First-principles data

The neutral point defect O$_{i}$ in Ba$_3$Sr$_2$Ca (Cmmm, no. 65) (24-atom simulation cell) was studied in PBEsol, where its electronic DOS in a window of about ±0.4 eV centered on the Fermi energy equals 1.338 states/eV per atom.
ordered Hf$_{0.75}$Ti$_{0.25}$TaCr (P2/m, no. 10) was studied in HSE06, where its electronic DOS in a window of about ±0.4 eV centered on the Fermi energy equals 0.609 states/eV per atom and its alloy formation enthalpy from the Imma parent compounds TiTaCr and HfTaCr equals 7.907 meV atom⁻¹.
Within r2SCAN, the point defect Ge$_{Al}$ in Hf$_2$Cr$_3$Al (R$\bar{3}$m, no. 166) (1 in every 4 substituted) is found to have an electronic DOS in a window of about ±0.4 eV centered on the Fermi energy of 1.020 states/eV per atom.
Within HSE06, Fe$_2$CoPt$_3$ (P4/mmm, no. 123) is found to have an electronic DOS in a window of about ±0.4 eV centered on the Fermi energy of 0.419 states/eV per atom, a spin polarization around the Fermi energy of -48.33 % and a highest spin moment of any atom of 3.482 Bohr magnetons.